Computed values

Formula & Space group & System & Theory & Remark & Result \\
\hline
TiMo2SnSe8 & C2/m & -3% uniaxial strain along [001] & PBEsol & - & density of states within about 0.4 eV of the Fermi energy 0.499 states/eV per atom; strain energy per atom 3.151 meV per atom; uniaxial stress (tension positive) -1.565 GPa \\
monoclinic Fe3Pt3PdNi5 & Pm, monoclinic & under uniaxial strain of +1.5% in the [100] direction & r2SCAN & - & density of states within about 0.4 eV of the Fermi energy 0.649 states/eV per atom; spin polarization near the Fermi level -53.90 %; maximum atom-resolved spin moment 3.382 μB \\
Hf5CuSn3 & P63/mcm & -1% biaxial strain in the (0001) plane & r2SCAN & - & density of states within about 0.4 eV of the Fermi energy 0.670 states/eV per atom; strain energy per atom 3.699 meV per atom; average in-plane stress (tensile positive) -3.052 GPa \\
trigonal ZrTaW4N6 & P3m1, trigonal & +0.5% (0001) biaxial strain & PBEsol & - & density of states within about 0.4 eV of the Fermi energy 0.432 states/eV per atom; average in-plane stress (tensile positive) 3.011 GPa \\
orthorhombic Mn2AuPd & Pmmm, orthorhombic & - & optB86b-vdW & - & density of states within about 0.4 eV of the Fermi energy 0.519 states/eV per atom; maximum atom-resolved spin moment 3.673 μB \\
tetragonal Co2Pd3Si10 & I4/mmm, tetragonal & -1.6% (001) biaxial strain & vdW-DF & - & density of states within about 0.4 eV of the Fermi energy 0.344 states/eV per atom; strain energy per atom 1.886 meV per atom; average in-plane stress (tensile positive) -1.395 GPa \\
hexagonal Ti3Co3SiGe2 & P-6, hexagonal & - & PBE & - & density of states within about 0.4 eV of the Fermi energy 0.772 states/eV per atom; spin polarization near the Fermi level 3.06 %; maximum atom-resolved spin moment 0.180 μB \\
orthorhombic AlB7P8 & Imm2, orthorhombic & P = 1 GPa & r2SCAN+rVV10 & - & density of states within about 0.4 eV of the Fermi energy 0.049 states/eV per atom \\
tetragonal Pd3Ni4Ge4Si & I4mm, tetragonal & -1% (001) biaxial strain & LAK & - & density of states within about 0.4 eV of the Fermi energy 0.381 states/eV per atom \\
monoclinic AgS & C2/c, monoclinic & - & LDA & - & density of states within about 0.4 eV of the Fermi energy 0.380 states/eV per atom \\
trigonal TaMoS2Se2 & P3m1, trigonal & - & PBE & - & density of states within about 0.4 eV of the Fermi energy 0.339 states/eV per atom \\
trigonal Si4Ge2CSn & P3m1, trigonal & P3m1 configuration, 31% heteroatomic pairs & GFN1-xTB (tight binding) & - & density of states within about 0.4 eV of the Fermi energy 0.206 states/eV per atom \\
orthorhombic Ti2TaVO8 & Pmm2, orthorhombic & strained +3% in shear between [100] and [001] & PBE & - & density of states within about 0.4 eV of the Fermi energy 0.262 states/eV per atom; spin polarization near the Fermi level 48.10 %; maximum atom-resolved spin moment 1.507 μB \\
monoclinic ordered MoSe0.5Te1.5 & Pm, monoclinic & -1% (001) biaxial strain & LDA & - & density of states within about 0.4 eV of the Fermi energy 0.333 states/eV per atom; strain energy per atom 2.514 meV per atom; average in-plane stress (tensile positive) -1.717 GPa \\
trigonal HfZr2N3 & P-3m1, trigonal & - & PBE & - & density of states within about 0.4 eV of the Fermi energy 0.270 states/eV per atom \\
rock-salt CdSe & - & Pnma symmetry before optimization & r2SCAN+D4 & doubtful & density of states within about 0.4 eV of the Fermi energy 0.086 states/eV per atom \\
tetragonal Ba2FeNbO6 & P4/mmm, tetragonal & P4/mmm configuration, 33% heteroatomic pairs & PBEsol & - & density of states within about 0.4 eV of the Fermi energy 0.208 states/eV per atom; spin polarization near the Fermi level -40.20 %; maximum atom-resolved spin moment 3.227 μB \\
orthorhombic MgFeCr4O8 & Imm2, orthorhombic & uniaxial [100] strain of +1.5%, laterally clamped & PBE & doubtful & density of states within about 0.4 eV of the Fermi energy 0.213 states/eV per atom; spin polarization near the Fermi level -99.11 % \\
orthorhombic Ba2LaCu3O7 & Pmmm, orthorhombic & -2% (001) biaxial strain & PBEsol & - & density of states within about 0.4 eV of the Fermi energy 0.381 states/eV per atom \\
cubic RbAgF3 & Pm-3m, cubic & initial structure: I4/mcm & WC & - & density of states within about 0.4 eV of the Fermi energy 0.253 states/eV per atom \\
orthorhombic Zr2CN & Pnma, orthorhombic & - & r2SCAN & - & density of states within about 0.4 eV of the Fermi energy 0.301 states/eV per atom; energy relative to the Pm ordering 3.938 meV per atom \\
PdPt2Te3 & Cmc21 & -1% biaxial strain in the (001) plane & revPBE & - & density of states within about 0.4 eV of the Fermi energy 0.533 states/eV per atom \\
tetragonal CaZnTe2Se8 & I-4, tetragonal & P = 4 GPa & PBEsol & - & density of states within about 0.4 eV of the Fermi energy 0.466 states/eV per atom \\
monoclinic Hf6TaNbC8 & C2/m, monoclinic & (001) in-plane biaxial strain of -4.5%, no out-of-plane cell relaxation & r2SCAN & - & density of states within about 0.4 eV of the Fermi energy 0.198 states/eV per atom; average in-plane stress (tensile positive) -37.43 GPa \\